DFT results

Formula	Space group	Functional	Result
CsNiAcF6	Imma	r2SCAN+U	quadrupole coupling size (Ni) 16.0 MHz; highest NQR line (Ni) 7.99 MHz; field gradient Vzz (Ac) -26.0 ×10²¹ V/m²; field gradient's asymmetry (Ac) 0.88
Ca2PdAuP2	P-6m2	DFT-r2SCAN	shear modulus 38.0 GPa; Young's modulus 98.9 GPa; Poisson ratio 0.30; density 6.05 g/cm³; hydrostatic bulk modulus 76.3 GPa; universal anisotropy index 0.57
Ag2MoO2F4	C2/m	r2SCAN+rVV10	mean Bader charge (Ag) 0.82 e; mean Bader charge (Mo) 2.98 e; mean Bader charge (O) -0.96 e; mean Bader charge (F) -0.67 e
LaRh2IrAl4	R-3m	DFT-r2SCAN	interband ε2 (3 eV) 9.3; interband ε2 (5 eV) 6.9
CuInAl4Se8	C2	DFT-r2SCAN	elastic constant (C46) 0.1 GPa
Hf4O	Fdd2	DFT-r2SCAN	states at the Fermi level 0.42 per eV per atom
Ba2CoRuO6	Cm	r2SCAN+U	energy above hull 26 meV/atom; density 6.61 g/cm³
C10H7ClO	Pna21	r2SCAN+rVV10	field gradient Vzz (O) 14.4 ×10²¹ V/m²; field gradient's asymmetry (O) 0.75; quadrupole coupling size (O) 8.89 MHz; highest NQR line (O) 2.45 MHz; field gradient Vzz (Cl) 34.6 ×10²¹ V/m²; field gradient's asymmetry (Cl) 0.10
VPtGa	P21/m	DFT-r2SCAN	elastic constant (C46) 5.0 GPa
Sb2S6O21	P-1	r2SCAN+rVV10	energy of formation -1.33 eV per atom
Ca2(CO3)F2	Pbcn	DFT-r2SCAN	bulk modulus 81 GPa
SrPdAl11	C2/m	DFT-r2SCAN	plasma frequency 6.09 eV; rms Fermi velocity 8.61 ×10⁵ m/s; resistivity times mean free path 12.3 ×10⁻¹⁶ Ω m²; lowest plasma frequency 4.81 eV; highest plasma frequency 7.34 eV; resistivity times mean free path along best axis 8.85 ×10⁻¹⁶ Ω m²
Y3Pt8Zn	R3m	DFT-r2SCAN	absorption of a small sphere in water (400 to 700 nm) 13 μm²/μm³; absorption of a small sphere in water (700 to 1350 nm) 5.6 μm²/μm³
ScAgSn	F-43m	DFT-r2SCAN	permittivity at 633 nm (ε1) 14; permittivity at 633 nm (ε2) 22
Ba2ErNbO6	Fm-3m	DFT-r2SCAN	shear modulus 91.0 GPa; Young's modulus 228 GPa; Poisson ratio 0.25; density 7.02 g/cm³; hydrostatic bulk modulus 154 GPa; universal anisotropy index 0.19
Er2FeSi2	C2/m	DFT-r2SCAN	elastic constant (C44) 78.4 GPa; elastic constant (C55) 63.8 GPa; elastic constant (C66) 84.7 GPa; elastic constant (C15) -11.0 GPa; elastic constant (C25) 1.3 GPa; elastic constant (C35) 1.4 GPa